DFT results

At the HSE06 hybrid DFT level, a platinum interstitial defect in 4H-SiC (4H phase, S = 1/2 center with net charge -1 e, local symmetry close to C1) shows a net spin on all the C atoms of 0.39 electrons, a net spin on all the Pt atoms of 0.00 electrons and a net spin on all the Si atoms of 0.61 electrons.